Computed values

- K3Ta2O7 (space group I4/mmm): r²SCAN G 57 GPa, elastic modulus (E) 144 GPa
- BaGa2SiS6 (space group P1): r²SCAN G 20 GPa, elastic modulus (E) 51 GPa
- LiRhTe2 (space group P-3m1): r²SCAN+rVV10 G 32 GPa, elastic modulus (E) 79 GPa
- Pd5B2 (space group C2/c): r²SCAN G 55 GPa, elastic modulus (E) 151 GPa
- MoNi2Rh (space group Pmm2): r²SCAN G 97 GPa, elastic modulus (E) 260 GPa
- ordered ZnTe0.8S0.2 (space group I-4): r²SCAN+rVV10 G 27 GPa, elastic modulus (E) 70 GPa
- La11Mg9Co4 (space group Cmmm): r²SCAN G 19 GPa, elastic modulus (E) 49 GPa
- Nd2Cu2Hg (space group Cmmm): r²SCAN G 18 GPa, elastic modulus (E) 51 GPa
- G-phase Ta6Fe16Si7 (space group Fm-3m): r²SCAN G 98 GPa, elastic modulus (E) 252 GPa
- Na2BaGeO4 (space group I-42m): r²SCAN G 32 GPa, elastic modulus (E) 83 GPa
- MnAsO4 (space group P21/c): r²SCAN G 46 GPa, elastic modulus (E) 115 GPa
- ScFeCo2 (space group Fm-3m): r²SCAN G 76 GPa, elastic modulus (E) 193 GPa
- TiCo4Ga3 (space group I4/mmm): r²SCAN G 101 GPa, elastic modulus (E) 255 GPa
- Ca2Nb2O7 (space group P-1): r²SCAN G 29 GPa, elastic modulus (E) 76 GPa
- Ag2ZnIn2S5 (space group C2221): r²SCAN G 18 GPa, elastic modulus (E) 49 GPa
- Ta2W5 (space group R-3m): r²SCAN G 125 GPa, elastic modulus (E) 328 GPa
- Ta8Ru (space group I4/mmm): r²SCAN+rVV10 G 66 GPa, elastic modulus (E) 181 GPa
- LiSiS2 (space group P2/c): r²SCAN+rVV10 G 17 GPa, elastic modulus (E) 44 GPa
- CoAl3O6 (space group R3): r²SCAN G 164 GPa, elastic modulus (E) 405 GPa
- Sc3Pt2In3 (space group Cmcm): r²SCAN G 26 GPa, elastic modulus (E) 72 GPa
- Sc4Al4O11 (space group P1): r²SCAN G 121 GPa, elastic modulus (E) 304 GPa
- LiBS2 (space group I-42d): r²SCAN G 41 GPa, elastic modulus (E) 105 GPa
- Ag3ZnIn (space group P2_13): r²SCAN G 17 GPa, elastic modulus (E) 48 GPa
- YNi2Ge2 (space group I4/mmm): r²SCAN+rVV10 G 57 GPa, elastic modulus (E) 150 GPa